Simulation summary

We ran r2SCAN meta-GGA on intermetallic TaNbZn4 (F-43m) and found that its formation energy is -0.19 eV/atom.
When intermetallic Y2CoAl8 (P4/mmm) is calculated with r2SCAN meta-GGA, the formation energy is -0.45 eV/atom.
When intermetallic HfZrNiCu (Amm2) is calculated with r2SCAN meta-GGA, the formation energy is -0.29 eV/atom.
When Y2Sb2O (C2/m) is calculated with r²SCAN+rVV10, the formation energy is -1.98 eV/atom.
When CH6N8O5 (P2_1/m) is calculated with r²SCAN+rVV10, the formation energy is -0.21 eV/atom.
When Ti3InN (Pm-3m) is calculated with r2SCAN meta-GGA, the formation energy is -0.98 eV/atom.
When intermetallic ScMgPdSn (F-43m) is calculated with r2SCAN meta-GGA, the formation energy is -0.61 eV/atom.
When cerium platinum aluminum silicide (CePt2AlSi) (P4/nmm) is calculated with r2SCAN meta-GGA, the formation energy is -1.19 eV/atom.
When lead neptunium bromide (PbNpBr6) (C2/m) is calculated with r²SCAN+rVV10, the formation energy is -1.39 eV/atom.
We ran r²SCAN+rVV10 on lanthanum yttrium scandium arsenide (LaY2ScAs4) (P2/m) and found that its formation energy is -1.72 eV/atom.
When intermetallic Ba6NiRh (R-3) is calculated with r2SCAN meta-GGA, the formation energy is -0.07 eV/atom.
When C6H4BO2Br (C2/c) is calculated with r²SCAN+rVV10, the formation energy is -0.43 eV/atom.
When LaOsRhB2 (F222) is calculated with r2SCAN meta-GGA, the formation energy is -0.69 eV/atom.
We ran r2SCAN meta-GGA on yttrium magnesium nickel germanide (Y2MgNi4Ge3) (P-4m2) and found that its formation energy is -0.62 eV/atom.
We ran r²SCAN+rVV10 on PbAt2 (P6_3mc) and found that its formation energy is -0.57 eV/atom.
We ran r²SCAN+rVV10 on tetrapotassium cadmium hexachloride (R-3c) and found that its formation energy is -2.08 eV/atom.